formula; symmetry; functional; result; measured
Zr2Co2Al; #127; DFT-PBEsol; "single-crystal elastic constant C33 192.6 GPa; single-crystal elastic constant C44 70.25 GPa; ν_VRH 0.349; polycrystalline longitudinal sound velocity 5.650 km/s; polycrystalline transverse sound velocity 2.717 km/s; Debye temperature from elastic constants 364.1 K"; -
MgHf4Zn5; P4/mmm; DFT-PBEsol; "single-crystal elastic constant C33 126.9 GPa; single-crystal elastic constant C44 69.66 GPa; ν_VRH 0.329; polycrystalline longitudinal sound velocity 3.956 km/s; polycrystalline transverse sound velocity 1.998 km/s; Debye temperature from elastic constants 258.1 K"; -
Ga3Al5As6Sb2; R3m; BEEF-vdW; "single-crystal elastic constant C33 117.9 GPa; single-crystal elastic constant C44 30.91 GPa; ν_VRH 0.246; Vickers hardness H_V from an empirical formula 5.202 GPa"; -
RbLi2YCl6; #148; DFT-PBEsol; "single-crystal elastic constant C33 24.12 GPa; single-crystal elastic constant C44 5.42 GPa; ν_VRH 0.281; polycrystalline longitudinal sound velocity 3.361 km/s; polycrystalline transverse sound velocity 1.854 km/s; Debye temperature from elastic constants 201.6 K"; -
V3Mo5; #123; DFT-PBEsol; "single-crystal elastic constant C33 456.6 GPa; single-crystal elastic constant C44 78.69 GPa; ν_VRH 0.320"; -
W6Ag; R-3; DFT-PBEsol; "single-crystal elastic constant C33 500.6 GPa; single-crystal elastic constant C44 99.62 GPa; ν_VRH 0.328; polycrystalline longitudinal sound velocity 4.918 km/s; polycrystalline transverse sound velocity 2.487 km/s; Debye temperature from elastic constants 330.9 K"; -
Ti5Mo3Al4N4; P3m1; DFT-PBEsol; "single-crystal elastic constant C33 324.0 GPa; single-crystal elastic constant C44 141.2 GPa; ν_VRH 0.226"; -
NbMo4; #87; DFT-PBEsol; "single-crystal elastic constant C33 470.3 GPa; single-crystal elastic constant C44 96.90 GPa; ν_VRH 0.305; polycrystalline longitudinal sound velocity 6.431 km/s; polycrystalline transverse sound velocity 3.405 km/s; Debye temperature from elastic constants 452.5 K"; Nb0.2Mo0.8 (alloy, bcc, Im-3m): Debye temperature 461 K (calorimetric)
Pd4AuCu; #123; DFT-PBEsol; "single-crystal elastic constant C33 220.1 GPa; single-crystal elastic constant C44 84.93 GPa; ν_VRH 0.375; polycrystalline longitudinal sound velocity 4.478 km/s; polycrystalline transverse sound velocity 2.003 km/s; Debye temperature from elastic constants 276.3 K"; -
Cs2NiCl5; #107; DFT-PBEsol; "single-crystal elastic constant C33 18.82 GPa; single-crystal elastic constant C44 7.49 GPa; maximum zone-centre vibrational frequency of the computational cell 358.2 cm^-1; largest local spin magnetic moment μ_spin 0.646 μ_B; ν_VRH 0.281; polycrystalline longitudinal sound velocity 2.429 km/s"; -
Zr3In2Al; #123; DFT-r2SCAN; "single-crystal elastic constant C33 156.8 GPa; single-crystal elastic constant C44 85.86 GPa; ν_VRH 0.267; polycrystalline longitudinal sound velocity 5.066 km/s; polycrystalline transverse sound velocity 2.854 km/s; Debye temperature from elastic constants 342.4 K"; -
Hf3Fe2In; #123; DFT-PBEsol; "single-crystal elastic constant C33 210.2 GPa; single-crystal elastic constant C44 59.84 GPa; ν_VRH 0.290; polycrystalline longitudinal sound velocity 4.292 km/s; polycrystalline transverse sound velocity 2.335 km/s; Debye temperature from elastic constants 301.3 K"; -
Fr4TlBr5; #79; DFT-PBEsol; "single-crystal elastic constant C33 25.86 GPa; single-crystal elastic constant C44 2.51 GPa; ν_VRH 0.314; polycrystalline longitudinal sound velocity 1.897 km/s; polycrystalline transverse sound velocity 0.987 km/s; Debye temperature from elastic constants 91.45 K"; -
V5WRu4; #123; DFT-PBEsol; "single-crystal elastic constant C33 412.0 GPa; single-crystal elastic constant C44 105.7 GPa; ν_VRH 0.334; polycrystalline longitudinal sound velocity 6.236 km/s; polycrystalline transverse sound velocity 3.115 km/s; Debye temperature from elastic constants 438.8 K"; -
MgLaIrSi2; #119; DFT-PBEsol; "single-crystal elastic constant C33 215.0 GPa; single-crystal elastic constant C44 88.29 GPa; ν_VRH 0.261; polycrystalline longitudinal sound velocity 5.351 km/s; polycrystalline transverse sound velocity 3.043 km/s; Debye temperature from elastic constants 382.4 K"; -
Cs2K2ZnSb2; R-3m; DFT-PBEsol; "single-crystal elastic constant C33 32.08 GPa; single-crystal elastic constant C44 3.95 GPa; ν_VRH 0.276; polycrystalline longitudinal sound velocity 2.432 km/s; polycrystalline transverse sound velocity 1.352 km/s; Debye temperature from elastic constants 125.4 K"; -